DFT results

Q: What does HSE06 give for an added Al atom (bonded to 4 O at 1.74 to 1.84 Å; 6.5 Å into the amorphous InGaZnO4 from the other interface) at Al on Ga's site with added H (charge +1; 6.3 Å into the amorphous InGaZnO4 from the interface) in a stack of amorphous SiO2 on amorphous InGaZnO4 (model 2) (remark: one small model of the interface; includes a wider rearrangement of the stack)?
A: The IAO atomic charge of aluminum in the electronic ground state is 1.20 e.